With PET-MAD, on structures that it relaxed and DFT didn't, we obtain for the Li3Ni2 (0001) surface (#166) (remark: on (0001), next to Li and Ni) a dissociation barrier of adsorbed N2 (MLIP, on MLIP-relaxed structures) of 0.36 eV and a MLIP energy of adjacent coadsorbed N2 fragments (MLIP-relaxed structures) of -1.84 eV.